Simulation summary

Formula, Space group, Method, Remark, Bulk over shear modulus, Longitudinal sound speed [km/s], Transverse sound speed [km/s], Mean sound speed [km/s], Debye temperature [K], Minimum lattice thermal conductivity [W/(m K)]
HfFeRuSn, F-43m, r2SCAN, -, 1.62, 5.18, 3.02, 3.35, 397, 0.99
Cd4BeSe5, I-4, r2SCAN+rVV10, -, 3.00, 3.90, 1.88, 2.11, 213, 0.49
Cu2Ge4Pd2Sr3, #71, r2SCAN, "metallic, and in good metals electrons carry most of the heat", 2.08, 4.30, 2.33, 2.60, 278, 0.64
NiSi3Zr, #65, r2SCAN, "metallic, and in good metals electrons carry most of the heat", 1.56, 7.47, 4.39, 4.87, 588, 1.5
InCrF6, C2/m, r2SCAN+U+rVV10, -, 1.90, 4.61, 2.57, 2.86, 366, 1.0
Mn3NNb3, #109, r2SCAN, "metallic, and in good metals electrons carry most of the heat", 1.30, 6.39, 3.94, 4.35, 537, 1.4
Ba2O6WY, #84, r2SCAN+U, -, 2.13, 5.73, 3.08, 3.44, 416, 1.1
Al2BaGeLa, #63, r2SCAN, "metallic, and in good metals electrons carry most of the heat", 1.39, 3.97, 2.41, 2.66, 260, 0.53
SrLa3Au4, P4/mmm, r2SCAN, "metallic, and in good metals electrons carry most of the heat", 3.01, 3.07, 1.48, 1.66, 165, 0.37
MgPd4Zn, #12, r2SCAN, "metallic, and in good metals electrons carry most of the heat", 2.98, 4.64, 2.23, 2.51, 305, 0.84
CrSc6Te2, #189, r2SCAN, "metallic, and in good metals electrons carry most of the heat", 1.63, 5.08, 2.95, 3.27, 344, 0.76
thiospinel Ni2CoS4, Fd-3m, r2SCAN, "metallic, and in good metals electrons carry most of the heat", 1.97, 5.59, 3.08, 3.43, 411, 1.1